Simulation summary

| crystal | space group | functional | remark | formation enthalpy [eV per atom] |
|---|---|---|---|---|
| orthorhombic TaMoCN | Imm2 | hybrid DFT (HSE06) | doubtful: it includes the strain energy of another functional's geometry | -0.69 |
| Pt2SiGe3 | P3m1 | DFT (PBEsol) | - | -0.06 |
| rhombohedral strontium gold arsenide (Sr2AuAs) | R3m | DFT (PBEsol) | - | -0.81 |
| Ba4BiSbO8 | Cmmm | rev-vdW-DF2 | doubtful: it includes the strain energy of another functional's geometry | -2.43 |
| monoclinic ordered MoS1.5Se0.5 | Pm | r²SCAN+rVV10 | - | -0.84 |
| tetragonal intermetallic Sc4IrAu | P4/mmm | TM | - | -0.50 |
| rhombohedral titanium zirconium tin selenide (TiZrSnSe6) | R3 | r²SCAN+rVV10 | - | -1.04 |
| tetragonal intermetallic CaAu4Ag2 | I4/mmm | SG4 | - | -0.30 |
| cubic NiSiP | F-43m | r²SCAN+rVV10 | - | -0.13 |
| tetragonal intermetallic MgSc3Pt2 | P4/mmm | r²SCAN+SOC | - | -0.91 |
| trigonal SnNbS3Se | P3m1 | hybrid DFT (HSE06) | doubtful: it includes the strain energy of another functional's geometry | -0.68 |
| orthorhombic rhenium cobalt boride (ReCoB2) | Amm2 | DFT (PBEsol) | - | -0.30 |
| tetragonal magnesium cadmium zinc oxide (MgCdZn2O4) | I-42m | DFT (LDA) | doubtful: it includes the strain energy of another functional's geometry | -1.85 |
| trigonal calcium aluminum carbide (CaAl2C2) | P-3m1 | DFT (PBEsol) | - | -0.25 |
| tetragonal calcium ruthenium cobalt silicide (CaRuCoSi2) | I-4m2 | MACE-MPA-0 (machine-learned potential) | - | -0.68 |
| triclinic lanthanum lutetium sulfide (LaLu3S8) | P1 | MACE-MPA-0 (machine-learned potential) | - | -1.71 |